When Sr2RuSnO6 in I4/m, no. 87 (+4.5% strain applied along the [110] axis) is calculated with DFT (PBE), the net magnetization is 0.2 μB per atom.

When α-ferrous sulphate (ferromagnetic configuration) is calculated with LAK, the net magnetization is 0.7 μB per atom.

When manganese silicon nitride in Pna2_1, no. 33 (↑↓↑↓ spin stacking of (001) planes) is calculated with DFT (PBEsol), the net magnetization is 0.0 μB per atom.

We ran mBJ on Cr2O3 in R-3c (at 10 GPa) and found that its net magnetization is 0.0 μB per atom.

When RuFe5Pt2 in Cmmm, no. 65 is calculated with DFT (r2SCAN), the net magnetization is 2.1 μB per atom.

When CaFeOS in Cmc2_1, no. 36 (under 2 GPa) is calculated with DFT (PBE), the net magnetization is 0.0 μB per atom.

When Ni3GeO4 in Cm, no. 8 (+2% [001] uniaxial strain, lateral dimensions fixed) is calculated with rev-vdW-DF2, the net magnetization is 0.6 μB per atom.

When CdCuSn2O6 in R3, no. 146 is calculated with DFT (PBEsol), the net magnetization is 0.1 μB per atom.

When Cr4NbN5 in Immm (on the lattice of Ti4NbN5) is calculated with DFT (PBE), the net magnetization is 1.0 μB per atom.

When Fe4Co3Pd in Im-3m, no. 229 is calculated with DFT (PBE), the net magnetization is 2.1 μB per atom.

When MnCoB8 in P2/m, no. 10 (+3% (001) biaxial strain) is calculated with DFT (PBE), the net magnetization is 0.1 μB per atom.

We ran SCAN on KTiOSe in Pmm2 and found that its net magnetization is 0.2 μB per atom.